Cu2BiSbS4 [#11] by DFT-HSE06 -> computed bandgap energy 1.24 eV
rubidium platinum antimonide (RbPtSb) [#198], (1 1 0) facet, slab: large by BEEF-vdW, on RPBE's structures -> adsorption energy ΔE_H calculated with the BEEF-vdW functional -0.06 eV, BEEF-vdW adsorption energy of CO -1.15 eV, BEEF-vdW adsorption energy of H relative to that of CO 1.09 eV
Ga3Cl7 [Pna21] by r²SCAN+rVV10 -> formation enthalpy -1.29 eV atom⁻¹
GaInSeS2 [#164] by r²SCAN+rVV10 -> net magnetization 0.00 μB per atom